First-principles data

Crystal  Symmetry  System  Theory  Remark  Result
SrMg3Cu  P21/m  -  DFT-PBEsol  -  formation energy -0.04 eV/atom
Cu2 Mg1 S2 Se2 Si1  C2  neutral Si_Mg, 32-atom cell  HISS  -  computed widest gap near the Fermi level 0.833 eV; computed gap between filled and empty levels 0.833 eV
F6 Li1 Nb1  R3̄  O_F, 16.7% O  DFT-PBEsol  -  lattice constant a 5.512 Å; lattice constant c 13.48 Å; mean distance from the doped site to its 2 nearest neighbours 2.017 Å; change in volume per atom -0.382 %
Ge1 N2 Sc3  P6₃/mmc  neutral v_Sc (3-fold site), 36-atom cell, from the pure elements  MS-B86bl  doubtful: it includes the strain energy of another functional's geometry  formation energy 3.89 eV
IrRh2Ni5  I4/mmm  -  DFT (LDA)  -  computed band gap 0.00 eV
Ga5Al3TeSe7  P3m1  -  r2SCAN+D3(BJ)-ATM  -  formation energy -0.69 eV/atom
Mg1 Sb1 Sn1  P1  neutral v_Mg (site 1 of 2), 24-atom cell  DFT-PBEsol  -  mean outward shift of the defect site's first shell of neighbours -0.228 Å; largest shift of a host atom 0.401 Å
Cd2 Se1 Te1  Cm  Al_Cd (site 3 of 4), 1 in 16  DFT-r2SCAN  -  lattice constant a 16.54 Å; lattice constant b 4.502 Å; lattice constant c 7.732 Å; mean distance from the doped site to its 4 nearest neighbours 2.570 Å; change in volume per atom -0.290 %